First-principles data

BaSrSTe (R3m) by HSE06 (remark: doubtful: it includes the strain energy of another functional's geometry) → formation energy -2.10 eV/atom
CdHg₃Zn₄Se₈ (P3m1) by HSE06 → calculated band gap 0.69 eV
CaZnSn (F-43m) by HSE12 → bulk modulus 48 GPa
Fe₄HfSi₃ (P4/mmm) by SevenNet-0 (machine-learned potential) → volume 11.7 Å³/atom
CsKHgF₆ (P3m1), cell parameters taken from CsRbHgF₆ by LDA (remark: doubtful: the average over energy may be far from the value at the Fermi level itself, and can even change the other way) → density of states within about 0.2 eV of the Fermi level 1.018 states/eV per atom
AlSiCN (P3m1), 2 GPa by PET-MAD-S 1.6 (machine-learned potential) → volume 10.3 Å³/atom
PdSnF₆ (R-3), (0001) plane strained biaxially by +1.5%, remaining dimensions unchanged by PBEsol+DMFT → largest lasting moment of a d shell in the paramagnet 1.847 μB, largest instantaneous moment of a d shell 1.886 μB
YFe₂GeSi (I4mm), -0.75% (001) biaxial strain by mBEEF (remark: doubtful: it relaxed to a cell whose proportions differ from the given one's by over 8%) → volume 15.8 Å³/atom
Cd₂SbI (I-42d) by LDA → electron effective mass 0.06 m_e
Hf4GeSi (I422) by PBEsol → density of states within about 0.2 eV of the Fermi level 0.412 states/eV per atom, shear modulus (Hill average) 99.88 GPa, Young's modulus (Hill average) 243.9 GPa, elastic constant C11 258.5 GPa, elastic constant C12 88.59 GPa, elastic constant C13 87.70 GPa
TiVGe (P-62m) by PBEsol → formation energy -0.53 eV/atom
PbCdSn₂Te₄ (Pmmm) by PBEsol → bulk modulus 48 GPa
Ga₄BiSb₃ (P-43m) by PBEsol → bulk modulus 49 GPa
FeRhNi4 (Amm2) by PBEsol → magnetic moment 1.04 μB/atom
BaYAgSTe2 (Cmcm) by r2SCAN → mean electronic relative permittivity 7.285, long-wavelength refractive index (mean over directions) 2.699
LiMnO₂ (P2/c) by PBEsol → density 4.345 g/cm³, mean distance to the nearest neighbour 1.930 Å, lattice constant a 2.767 Å, lattice constant b 5.683 Å, lattice constant c 5.336 Å, β of the conventional cell 121.2 ° [experimental value: LiMnO2 (orthorhombic, Pmmn): density 4.2 g/cm³]
TaNbRu (Fmmm) by r2SCAN → density of states within about 0.2 eV of the Fermi level 0.933 states/eV per atom, Drude plasma energy (mean over directions) 3.515 eV, resistivity times mean free path, ρλ (mean over directions) 13.85 10⁻¹⁶ Ω m²
Hf₂Zr₂Se₃S₂Te₃ (Pm) by r²SCAN+D3(BJ)-ATM → volume 27.5 Å³/atom
SiSTe (R-3m), -0.75% biaxial strain in the (0001) plane by optB86b-vdW → density of states within about 0.2 eV of the Fermi level 0.384 states/eV per atom, energy relative to the unstrained cell 1.313 meV/atom, mean in-plane stress, positive in tension -1.316 GPa
PbSi₇C₂Ge₆ (Imm2), uniaxial strain ε = -0.8% along [001] by WC → density of states within about 0.4 eV of the Fermi level 0.225 states/eV per atom
CsCuClBr (Cmcm) by r²SCAN+D4 → electron effective mass 0.34 m_e
HfRuN (P4/nmm) by r2SCAN → formation energy -1.14 eV/atom
In₂PAs (C2/m) by PET-OMAD-S (machine-learned potential) → shear modulus (Hill average) 23.19 GPa, Young's modulus (Hill average) 60.69 GPa, Poisson's ratio (Hill average) 0.309, Vickers hardness (empirical estimate) 3.501 GPa, longitudinal speed of sound in a polycrystal 4.029 km/s, transverse speed of sound in a polycrystal 2.120 km/s
Hf₃MoSe₅Te₃ (P3m1) by r²SCAN+rVV10 → lowest optical phonon at the zone centre (negative if imaginary) 15.29 cm⁻¹